First-principles data

amorphous InGaZnO₄ with a low mass density of 5.24 g cm⁻³, O atom (bonded to 2 Ga and 1 Zn; 2.99 Å from the defect) at an O vacancy (charge 0; the missing O was bonded to 2 In and 2 Zn; nearest metals In at 1.7 Å, Zn at 1.9 Å, In at 2.1 Å, Zn at 2.1 Å and Ga at 3.4 Å); LAK on r2SCAN geometries (remark: such values missed their lab check; a learned potential made the glass); ¹⁷O quadrupole coupling constant (C_Q) 3.74 MHz